Computed values

the PbAs$_{2}$Te$_{4}$ bilayer was studied in r2SCAN+rVV10, where its normal stiffness K$_{n}$ equals 28.6 GPa/nm, its interlayer shear stiffness equals 15.5 GPa/nm and its z$_{min}$(upper-layer nuclei) − z$_{max}$(lower-layer nuclei) equals 2.990 Å.